First-principles data

tetragonal ThKCs2At6 (P4/mmm)
functional: HSE06
calculated energy gap for one spin direction: 3.70 eV

Sc2Hf2Zr3 (C2/m)
functional: r2SCAN
ε_1 at 633 nm: 0.24
imaginary relative permittivity (2nk) at 633 nm: 21

orthorhombic Rh2LaCa2 (Immm)
functional: r2SCAN
L* value: 78
color coordinate a*: -5
CIE b*: -1
chroma C*: 5

monoclinic CuK2H2F8 (P2_1/c)
functional: r2SCAN
bulk modulus B_0: 19 GPa

triclinic MnCo2O6 (P-1)
functional: r2SCAN+U+rVV10
Curie-Weiss temperature θ_CW: 43 K

tetragonal Mg2GeSe4 (I-42m)
functional: r2SCAN+rVV10
number of electrons in occupied 4s states per Ge atom: 1.3
occupied Ge 4s band center relative to the valence band maximum: -9.14 eV
number of electrons in occupied 4p states per Ge atom: 2.3
number of electrons in occupied 4p states per Se atom: 4.9
occupied Se 4p band center relative to the valence band maximum: -1.71 eV

tetragonal Rh3TiLa2As4 (P-4m2)
functional: r2SCAN
bulk modulus B_0: 128 GPa

Ti5ZnIn4 (P4/mmm)
functional: r2SCAN
Ti-3d N(E_F) per eV per Ti atom: 0.85
Zn-3d N(E_F) per eV per Zn atom: 0.012
In-5s N(E_F) per eV per In atom: 0.007
In-5p N(E_F) per eV per In atom: 0.098

tetragonal NpRb4O5 (I4)
functional: r2SCAN
first-neighbor distance r(Np–O): 2.00 Å
first-neighbor distance r(Rb–O): 2.79 Å

8H-CdI2 (P3m1)
functional: r2SCAN + spin-orbit coupling
spin splitting ΔE_VB: 0.00 meV
spin splitting of the conduction band: 4 meV
linear spin-splitting coefficient of the conduction band: 0.07 eV Å

monoclinic MgH2Se2O6 (P2_1/c)
functional: r2SCAN
band-gap shift per unit pressure: -31.7 meV/GPa
calculated volume deformation potential of the band gap a_V: 1.32 eV
calculated a_V (lowest direct gap): 1.34 eV
bulk modulus B: 41.6 GPa

orthorhombic perovskite VCaO3
functional: GW (G0W0 from HSE06)
calculated bandgap energy: 1.70 eV

orthorhombic Ga3Ca2Ge (Pmm2)
functional: r2SCAN
ε″ (interband, 0.5 eV): 10
ε″ (interband, 0.75 eV): 7.4
ε″ (interband, 1 eV): 8.3
ε″ (interband, 1.25 eV): 8.9
ε″ (interband, 1.5 eV): 6.9
ε″ (interband, 2 eV): 18

orthorhombic CuSc3N (Cmcm)
functional: r2SCAN
electronic density of states at the Fermi level N(E_F): 0.49 per eV per atom

triclinic C14H10FNOS (P-1)
functional: HSE06
calculated min. direct gap: 3.36 eV
calculated band gap with SOC: 3.30 eV

orthorhombic PdSi2 (Cmce)
functional: r2SCAN
reflectance dip wavelength: 700 nm
reflectivity at the dip: 48 %